{"compound": "TiNi6Al5", "space_group": "Immm", "method": "r2SCAN", "plasma energy [eV]": 4.22, "r.m.s. Fermi speed [×10⁵ m/s]": 4.12, "bulk resistivity × electron mean free path [×10⁻¹⁶ Ω m²]": 11.9, "minimum unscreened plasma frequency [eV]": 3.43, "ωp,max [eV]": 4.82, "ρλ along the most favorable axis [×10⁻¹⁶ Ω m²]": 9.31}